Calculated properties

compound	space group	system	functional	result
ordered Ge2.5Si0.5N4	I-4	(001) in-plane biaxial strain of -3%	MACE-MPA-0+D3(BJ) (machine-learned potential)	elastic strain energy 15.16 meV atom⁻¹; average in-plane stress (tensile positive) -6.939 GPa
Na4AsBr	I4/mmm	(001) in-plane biaxial strain of -1%	DFT-PBE	elastic strain energy 1.270 meV atom⁻¹; average in-plane stress (tensile positive) -0.432 GPa
Sn3SiGe2	Imm2	(001) in-plane biaxial strain of -1%	GFN1-xTB (tight binding)	elastic strain energy 1.119 meV atom⁻¹; average in-plane stress (tensile positive) -0.705 GPa
sodium lanthanum titanate	I-42m	under uniaxial strain of -2.25% in the [001] direction	SevenNet-0 (machine-learned potential)	elastic strain energy 4.943 meV atom⁻¹; uniaxial stress σ (positive in tension) -6.117 GPa
Al6N3PAs2	Cm	-4.5% uniaxial strain along [001]	DFT-PBEsol	elastic strain energy 11.94 meV atom⁻¹; uniaxial stress σ (positive in tension) -5.415 GPa
ordered Sn0.25Si0.75	Pmn21	[010]–[100] shear strain: +5.4%	DFT-PBEsol	elastic strain energy 7.332 meV atom⁻¹; τ_shear 1.862 GPa
CdZn5S6	P3m1	+3% biaxial strain in the (0001) plane	PET-OMat-S (machine-learned potential)	elastic strain energy 14.53 meV atom⁻¹; average in-plane stress (tensile positive) 3.522 GPa
potassium fluoride	Fm-3m	under uniaxial strain of +1% in the [111] direction	CHGNet 0.3.0 (machine-learned potential)	elastic strain energy 0.145 meV atom⁻¹; uniaxial stress σ (positive in tension) 0.248 GPa